DFT results

With optB88-vdW//r²SCAN+rVV10, we obtain for the reaction O-H* + Ru(chd)(CO)3 → O-Ru(CO)3(chd·H)* (Ru(chd)(CO)3 = tricarbonyl(1,3-cyclohexadiene)ruthenium) on amorphous Al2O3 with 7.2 OH per nm² (1.11 nm² cell) (remark: r2SCAN+rVV10 missed its lab check on barriers; a lower path may exist; one patch of a glass that a learned potential made; the slab has a lower form) an activation barrier relative to the adsorbed state of 1.92 eV and a TS energy relative to separated reactants of 0.83 eV.
Calculations on the reaction AsH3(g) + CH3* → AsH2* + CH4(g) (exchange with a surface group; the molecule's H atom bonds to the surface group's C atom, and the rest of the molecule stays on the surface) at a surface Ga atom on otherwise adsorbate-free GaAs(110) surface (next to an H-covered As atom, in-plane cell area 1.35 nm²) with HSE06-D3(BJ)//r²SCAN+rVV10 (remark: not checked against measurements; the barrier may be largely the molecule's release from another site) yield an E_a from the adsorbed state of 1.84 eV, a transition state energy with respect to the isolated reactants of 0.92 eV and a barrier for the back reaction of the adsorbed products of 1.87 eV.
Calculations on the reaction BuSH → SBu* + H* (by S-H scission, opening one of the surface's Si-Si bonds; BuSH = butanethiol) on Si(110), with one H on each top Si atom (1.25 nm² cell) with optB88-vdW//r²SCAN+rVV10 (remark: r2SCAN+rVV10 missed its lab check on barriers) yield an activation barrier relative to the adsorbed state of 1.62 eV and a TS energy relative to separated reactants of 1.10 eV.
Calculations on the reaction HfCl4 → HfCl3* + Cl* at a full inhibitor layer of butanal (bound by butanal → C4H7O* + ½ H2; 5.6 per nm²) on pristine TiN(100) (A = 1.78 nm² per cell) with rev-vdW-DF2//r²SCAN+rVV10 (remark: not checked against measurements; an unconfirmed saddle; its electronic state is in doubt; other bonds change too) yield an activation barrier relative to the adsorbed state of 0.19 eV.
With ωB97M-V//r²SCAN+rVV10, we obtain for the reaction N-H* + AlMe3 → N-AlMe2* + CH4 (AlMe3 = trimethylaluminium) on amorphous Si3N4 with 4.3 NH2 and 4.3 NH per nm² (1.16 nm² cell) (remark: r2SCAN+rVV10 missed its lab check on barriers; its edge-sharing tetrahedra may be unusually reactive; one patch of a glass that a learned potential made; the slab has a lower form) an activation barrier relative to the adsorbed state of 1.20 eV and a TS energy relative to separated reactants of -0.46 eV.
With rev-vdW-DF2//r²SCAN+rVV10, we obtain for the reaction C2H5O* + H2O → EtOH + OH* at a full inhibitor layer of ethanol (bound by EtOH → C2H5O* + ½ H2; 6.7 per nm²) on W (110), bare (A = 1.48 nm² per cell) (remark: r2SCAN+rVV10 missed its lab check on layers' densities and losses; includes a rearrangement of the surface) an activation barrier relative to the adsorbed state of 0.00 eV.
With HSE06-D3(BJ)//r²SCAN+rVV10 with a CCSD(T) cluster correction, we obtain for the etch step (*O)3SiF + COF2(g) → (*O)2SiF2 + *OCOF (COF2 breaking the Si-O back bond) on α-cristobalite SiO2(101) surface with 4.9 single silanols/nm² (simulation cell of 1.63 nm²) (remark: r2SCAN+rVV10 missed its lab check on barriers) an E_a (from the adsorbed state) of 2.19 eV, a barrier height relative to the separated reactants of 1.77 eV and a reverse barrier of 1.71 eV.
With optB88-vdW//r²SCAN+rVV10, we obtain for the reaction HfCp(NMe2)3 → Hf(NMe2)3* + C5H5* (HfCp(NMe2)3 = (cyclopentadienyl)tris(dimethylamido)hafnium) on Cu (111), bare (A = 0.88 nm² per cell) (remark: r2SCAN+rVV10 missed its lab check on barriers; a lower path may exist; crowded by its periodic images) an activation barrier relative to the adsorbed state of 1.05 eV and a TS energy relative to separated reactants of 0.04 eV.
Calculations on the etch step (*C)3Si(OH) + H2O(g) → (*C)2Si(OH)2 + *CH (H2O breaking the Si-C back bond) on OH/4H-SiC(0001) (1 OH per surface Si site) (simulation cell of 0.98 nm²) with HSE06-D3(BJ)//r²SCAN+rVV10 with a ωB97M-V cluster correction (remark: r2SCAN+rVV10 missed its lab check on barriers; a higher saddle may lie on the way; on the hexagonally stacked one of this polytype's two terraces; the saddle covers only a later part of the step) yield an E_a (from the adsorbed state) of 3.53 eV and a barrier height relative to the separated reactants of 3.13 eV.
Calculations on the reaction O-H* + Zr(NMe2)4 → O-Zr(NMe2)3* + HNMe2 (Zr(NMe2)4 = tetrakis(dimethylamido)zirconium) on hydroxylated m-ZrO2(-111) with 4.5 bridging OH/nm² (A = 1.33 nm² per cell) with r²SCAN+rVV10 (remark: this method missed its lab check on barriers; a lower path may exist; includes a rearrangement of the surface) yield an activation barrier relative to the adsorbed state of 0.49 eV.
With RPBE//r²SCAN+rVV10, we obtain for the reaction SiH2Cl2(g) → SiHCl2* + H* (dissociative adsorption; SiHCl2 goes to the Ge atom and H to the Si atom) at two bonded surface atoms (bare Si and bare Ge) on otherwise hydrogen-covered silicon (110) surface (A = 1.25 nm² per surface cell) (remark: r2SCAN+rVV10 missed its lab check on barriers) an E_a from the adsorbed state of 0.48 eV, a transition state energy with respect to the isolated reactants of 0.75 eV, a reverse barrier of 1.93 eV and a max(E_j − E_i) over all states i and later states j of the reaction path of 0.75 eV.
Calculations on the reaction aniline → NHPh* + H* (by N-H scission) on Cu2O(100) with 5.6 bridging OH per nm² (a model of copper's native oxide) (1.43 nm² cell) with r²SCAN+rVV10 (remark: this method missed its lab check on barriers) yield an activation barrier relative to the adsorbed state of 0.70 eV and a TS energy relative to separated reactants of -0.21 eV.
Calculations on the etch step (*Ge)3GeH + H2(g) → (*Ge)2GeH2 + *GeH (H2 breaking the Ge-Ge back bond) on slab of Ge(111) whose top-layer atoms are each capped with one H (simulation cell of 1.25 nm²) with HSE06-D3(BJ)//r²SCAN+rVV10 with a ωB97M-V cluster correction (remark: r2SCAN+rVV10 missed its lab check on barriers) yield an E_a (from the adsorbed state) of 2.94 eV, a barrier height relative to the separated reactants of 2.91 eV and a reverse barrier of 1.91 eV.
With rev-vdW-DF2//r²SCAN+rVV10, we obtain for the reaction Ru(chd)(CO)3 → Ru(chd)(CO)2* + CO (Ru(chd)(CO)3 = tricarbonyl(1,3-cyclohexadiene)ruthenium) on a-Ta2O5 with an OH site density of 4.7 sites/nm² (A = 1.27 nm² per cell) (remark: r2SCAN+rVV10 missed its lab check on barriers; a lower path may exist; one patch of a glass that a learned potential made; the slab has a lower form) an activation barrier relative to the adsorbed state of 1.61 eV and a TS energy relative to separated reactants of 0.67 eV.
Calculations on the etch step CH3Cl(g) → CH3 (on 1 O) + Cl (on 1 Mg) (CH3Cl breaking its C-Cl bond) on clean MgO(100) (simulation cell of 1.41 nm²) with RPBE//r²SCAN+rVV10 (remark: not checked against measurements) yield an E_a (from the adsorbed state) of 1.67 eV, a barrier height relative to the separated reactants of 1.79 eV, a reverse barrier of 1.46 eV and an overall forward barrier (maximum energy rise between any two states in reaction order) of 1.79 eV.
Calculations on the etch step *Ga + *NH + HCl(g) + H2O(g) → *Ga-Cl + *NH-H + H2O(g) (HCl splitting its H-Cl bond over Ga and NH, with H2O as the proton's relay) on (10-10) surface of GaN with one OH bonded to each outermost gallium atom and one H to each outermost nitrogen atom (simulation cell of 0.99 nm²) with RPBE//r²SCAN+rVV10 (remark: not checked against measurements) yield an E_a (from the adsorbed state) of 2.09 eV, a barrier height relative to the separated reactants of 1.96 eV, a transition-state energy relative to the adsorbed products of 0.23 eV and an overall energy barrier (largest increase from any state to a subsequent one, including desorption) of 2.09 eV.
With RPBE//r²SCAN+rVV10, we obtain for the reaction Si2H6(g) → Si2H5* + H* (dissociative adsorption; Si2H5 goes to the Ge atom and H to the Sn atom) at the two atoms of one dimer (bare Ge and bare Sn) on otherwise H-saturated Ge(001)(2×1) (A = 2.56 nm² per surface cell) (remark: r2SCAN+rVV10 missed its lab check on barriers; a lower path may exist) an E_a from the adsorbed state of 0.95 eV, a transition state energy with respect to the isolated reactants of 1.18 eV, a reverse barrier of 1.67 eV and a max(E_j − E_i) over all states i and later states j of the reaction path of 1.18 eV.
Calculations on the reaction H* + H* → H2(g) (recombinative desorption) at two top atoms that surface each other across a trough (Al-H and N-H) on otherwise adsorbate-free AlN(10-10) surface (A = 1.23 nm² per surface cell) with r²SCAN+rVV10 (remark: this method missed its lab check on barriers) yield an activation energy of 1.13 eV, a barrier for the back reaction of the adsorbed products of 0.02 eV and an overall energy barrier including desorption (largest rise from any state to a later one) of 1.38 eV.
With r²SCAN+rVV10, we obtain for the ligand transfer F* + SiHCl(CH3)2 → Cl* + SiHF(CH3)2, which hands Cl to a top Ga atom (originally bonded to 3 F and 2 O) on fluorinated β-Ga2O3 (010) surface with an F coverage of 11.6 nm⁻² (surface area of 1.37 nm² per cell) (remark: this method missed its lab check on barriers; the surface is metastable, as it has a lower form) an E_a from the adsorbed state of 0.54 eV, a TS energy relative to separated reactants of -0.54 eV and an E_TS − E_products(ads) of 0.09 eV.
Calculations on the reaction O-H* + Ru(dmbd)(CO)3 → O-Ru(CO)3(dmbd·H)* (Ru(dmbd)(CO)3 = tricarbonyl(2,3-dimethylbutadiene)ruthenium) on a-TiO2 with an OH site density of 4.1 sites/nm² (A = 1.46 nm² per cell) with ωB97M-V//r²SCAN+rVV10 (remark: r2SCAN+rVV10 missed its lab check on barriers; a lower path may exist; its electronic state is in doubt; one patch of a glass that a learned potential made) yield an activation barrier relative to the adsorbed state of 0.94 eV.
With rev-vdW-DF2//r²SCAN+rVV10, we obtain for the reaction H2 → H* + H* on Mo (110), bare (A = 1.12 nm² per cell) (remark: r2SCAN+rVV10 missed its lab check on barriers) an activation barrier relative to the adsorbed state of 0.07 eV and a TS energy relative to separated reactants of -0.34 eV.
With optB88-vdW//r²SCAN+rVV10, we obtain for the reaction O-H* + HfCl4 → O-HfCl3* + HCl on amorphous MoO3 with 4.1 OH/nm² (model of the native oxide on Mo) (A = 1.46 nm² per cell) (remark: r2SCAN+rVV10 missed its lab check on barriers; one patch of a glass that a learned potential made) an activation barrier relative to the adsorbed state of 0.44 eV and a TS energy relative to separated reactants of -0.66 eV.
Calculations on the reaction ZnEt* → Zn* + Et* (further dissociation; following ZnEt2 → ZnEt* + Et*; the grafted Zn is bonded to three Ir of the surface) on bare Ir(111) (1.02 nm² cell) with r²SCAN+rVV10 (remark: not checked against measurements) yield an activation energy of 0.32 eV and a reverse barrier of 0.20 eV.